First-principles data

Formula  Symmetry  System  Method  Result
Mg3ZnO4  P4/mmm  (110) surface, 10.7 Å film  PET-OMAD-S+D3(BJ) (machine-learned potential)  surface formation energy 1.4 J/m²
NbW$_2$MoS$_8$  Pmm2  $\mathrm{Mo_{W}}$[0] (site 2 of 2), supercell size: 24 atoms  PBE+D3(BJ)  density of states within about 0.4 eV of the Fermi energy 0.240 states/eV per atom